Calculated properties

With DFT-PBEsol, we obtain for In₃Al₃P₅Sb (space group P3m1, #156) a C33 of 131.7 GPa, a C44 of 27.11 GPa, a ν (Hill average) of 0.303, a calculated Vickers hardness (empirical relation) of 4.570 GPa, a polycrystalline longitudinal sound velocity of 5.155 km/s and an aggregate shear-wave velocity V_S of 2.738 km/s.
With DFT-PBEsol, we obtain for ZrRuAl (space group P6̄2m, #189) a C33 of 206.7 GPa, a C44 of 74.87 GPa, a ν (Hill average) of 0.345, a polycrystalline longitudinal sound velocity of 5.737 km/s, an aggregate shear-wave velocity V_S of 2.794 km/s and a Debye temperature derived from elastic moduli of 365.9 K.
Calculations on ScY2Ga2N5 (space group R3m) with DFT-PBEsol yield a C33 of 274.9 GPa, a C44 of 3.42 GPa and a ν (Hill average) of 0.419.
Calculations on Ti₂NbMoN₄ (space group P6̄m2, #187) with DFT-PBEsol yield a C33 of 705.1 GPa, a C44 of 206.8 GPa, a ν (Hill average) of 0.244, a polycrystalline longitudinal sound velocity of 9.008 km/s, an aggregate shear-wave velocity V_S of 5.239 km/s and a Debye temperature derived from elastic moduli of 806.1 K.
With DFT-PBEsol, we obtain for Sc₄TiN₄ (space group I4/m, #87) a C33 of 359.5 GPa, a C44 of 119.5 GPa, a ν (Hill average) of 0.210, a polycrystalline longitudinal sound velocity of 8.977 km/s, an aggregate shear-wave velocity V_S of 5.436 km/s and a Debye temperature derived from elastic moduli of 780.7 K.
Calculations on Al₄NP₂As (space group P4̄m2, #115) with DFT-PBEsol yield a C33 of 117.6 GPa, a C44 of 58.95 GPa, a ν (Hill average) of 0.285, a calculated Vickers hardness (empirical relation) of 7.381 GPa, a polycrystalline longitudinal sound velocity of 7.344 km/s and an aggregate shear-wave velocity V_S of 4.025 km/s.
Calculations on CsLaTe₂O₈ (space group P3̄m1, #164) with BEEF-vdW yield a C33 of 15.51 GPa, a C44 of 11.92 GPa, a ν (Hill average) of 0.250, a polycrystalline longitudinal sound velocity of 2.889 km/s, an aggregate shear-wave velocity V_S of 1.669 km/s and a Debye temperature derived from elastic moduli of 189.2 K.
With DFT-PBEsol, we obtain for TiNiIn (space group P6₃/mmc, #194) a C33 of 190.7 GPa, a C44 of 36.34 GPa, a Drude plasma energy ħω_p averaged over directions of 4.521 eV, a Drude ħω_p (ab-plane component) of 2.731 eV, a c-axis unscreened plasma energy of 6.812 eV and a ⟨ρλ⟩ (orientational average) of 9.830 10⁻¹⁶ Ω m².
With DFT-PBEsol, we obtain for In₂Ga₃P₂Bi₃ (space group R3m, #160) a C33 of 90.07 GPa, a C44 of 18.62 GPa, a ν (Hill average) of 0.314, a polycrystalline longitudinal sound velocity of 3.408 km/s, an aggregate shear-wave velocity V_S of 1.775 km/s and a Debye temperature derived from elastic moduli of 192.4 K.
With DFT-PBEsol, we obtain for NbRu₅Al₄ (space group P4/mmm, #123) a C33 of 370.6 GPa, a C44 of 114.0 GPa, a ν (Hill average) of 0.284, a polycrystalline longitudinal sound velocity of 6.613 km/s, an aggregate shear-wave velocity V_S of 3.630 km/s and a Debye temperature derived from elastic moduli of 503.4 K.
Calculations on CsGeSbBr6 (space group P312) with DFT-PBEsol yield a C33 of 11.71 GPa, a C44 of 4.98 GPa, a ν (Hill average) of 0.360, a polycrystalline longitudinal sound velocity of 2.122 km/s, an aggregate shear-wave velocity V_S of 0.991 km/s and a Debye temperature derived from elastic moduli of 97.23 K.
Calculations on Pb2GeSi5 (space group P3m1) with DFT-PBEsol yield a C33 of 133.0 GPa, a C44 of 29.48 GPa, a ν (Hill average) of 0.278, a polycrystalline longitudinal sound velocity of 4.457 km/s, an aggregate shear-wave velocity V_S of 2.470 km/s and a Debye temperature derived from elastic moduli of 281.6 K.
Calculations on LuScAs2O8 (space group I-4m2) with DFT-PBEsol yield a C33 of 348.1 GPa, a C44 of 74.97 GPa, a ν (Hill average) of 0.303, a polycrystalline longitudinal sound velocity of 6.460 km/s, an aggregate shear-wave velocity V_S of 3.437 km/s and a Debye temperature derived from elastic moduli of 498.8 K.
With DFT-PBEsol, we obtain for IrAgCu3 (space group Cm) (remark: doubtful: it relaxed to a cell whose proportions differ from the given one's by over 8%) a C33 of 293.4 GPa, a C44 of 50.54 GPa, a ν (Hill average) of 0.332, a polycrystalline longitudinal sound velocity of 4.783 km/s, an aggregate shear-wave velocity V_S of 2.399 km/s and a Debye temperature derived from elastic moduli of 339.8 K.
With rev-vdW-DF2, we obtain for Li₂HgSiSe₄ (space group I4̄2m, #121) a C33 of 42.26 GPa, a C44 of 16.78 GPa, a ν (Hill average) of 0.322, a polycrystalline longitudinal sound velocity of 3.430 km/s, an aggregate shear-wave velocity V_S of 1.759 km/s and a Debye temperature derived from elastic moduli of 202.4 K.
Calculations on HfTi2C3 (space group P-3m1) with DFT-HSE06 yield a C33 of 529.3 GPa, a C44 of 156.8 GPa and a ν (Hill average) of 0.316.
Calculations on LaAg₂Ga₂ (space group I4/mmm, #139) with DFT-PBEsol yield a C33 of 118.9 GPa, a C44 of 40.18 GPa, a ν (Hill average) of 0.331, a polycrystalline longitudinal sound velocity of 4.058 km/s, an aggregate shear-wave velocity V_S of 2.039 km/s and a Debye temperature derived from elastic moduli of 249.1 K.
Calculations on Zr₂Ni₂AlSb (space group I4̄2d, #122) with DFT-PBEsol yield a C33 of 252.2 GPa, a C44 of 72.73 GPa, a highest phonon frequency at q = 0 for the cell used in the calculation of 325.4 cm⁻¹, a ν (Hill average) of 0.254, a polycrystalline longitudinal sound velocity of 5.891 km/s and an aggregate shear-wave velocity V_S of 3.381 km/s.
Calculations on CaPt₃Al₂ (space group P6/mmm, #191) with DFT-PBEsol yield a C33 of 302.6 GPa, a C44 of 66.29 GPa, a Drude plasma energy ħω_p averaged over directions of 5.566 eV, a Drude ħω_p (ab-plane component) of 3.276 eV, a c-axis unscreened plasma energy of 8.455 eV and a ⟨ρλ⟩ (orientational average) of 15.53 10⁻¹⁶ Ω m².
With DFT-PBEsol, we obtain for Hg₃Zn₃S₅Se (space group P3m1, #156) a C33 of 119.0 GPa, a C44 of 19.54 GPa, a ν (Hill average) of 0.349, a polycrystalline longitudinal sound velocity of 3.858 km/s, an aggregate shear-wave velocity V_S of 1.858 km/s and a Debye temperature derived from elastic moduli of 219.7 K.
Calculations on GdLiO₂ (space group R3̄m, #166) with DFT-r2SCAN yield a C33 of 210.3 GPa, a C44 of 1.26 GPa, a largest local spin magnetic moment μ_spin of 6.921 μ_B and a ν (Hill average) of 0.398.
Calculations on HfPdCoSi₂ (space group I4̄m2, #119) with DFT-PBEsol yield a C33 of 327.7 GPa, a C44 of 86.78 GPa, a Drude plasma energy ħω_p averaged over directions of 4.521 eV, a Drude ħω_p (ab-plane component) of 3.390 eV, a c-axis unscreened plasma energy of 6.192 eV and a ⟨ρλ⟩ (orientational average) of 12.68 10⁻¹⁶ Ω m².
With DFT-PBEsol, we obtain for CsKTiF₆ (space group P312, #149) a C33 of 16.64 GPa, a C44 of 7.66 GPa, a ν (Hill average) of 0.325, a polycrystalline longitudinal sound velocity of 3.047 km/s, an aggregate shear-wave velocity V_S of 1.550 km/s and a Debye temperature derived from elastic moduli of 185.9 K.
Calculations on Ba₂YS₃ (space group P3̄m1, #164) with DFT-PBEsol yield a C33 of 105.5 GPa, a C44 of 51.23 GPa, a Drude plasma energy ħω_p averaged over directions of 3.164 eV, a Drude ħω_p (ab-plane component) of 3.646 eV, a c-axis unscreened plasma energy of 1.855 eV and a ⟨ρλ⟩ (orientational average) of 30.68 10⁻¹⁶ Ω m².